B_Si near the interface of an a-SiO2 layer on a-InGaZnO4 (model #2), 3.0 Å into the amorphous SiO2 from interface 1 by HISS (remark: one site in one model; the same calculation in HSE06 missed its lab check) => (+1/0) charge transition level above the a-InGaZnO4 VBM 0.90 eV
an O vacancy near the interface of amorphous Al2O3 on amorphous InGaZnO4, 6.4 Å into the amorphous InGaZnO4 from interface 1 by TASK (remark: one site in one model; a metastable level in HSE06; the glass itself may hold the carrier; the same calculation in HSE06 missed its lab check) => (+1/0) charge transition level above the a-InGaZnO4 VBM 1.68 eV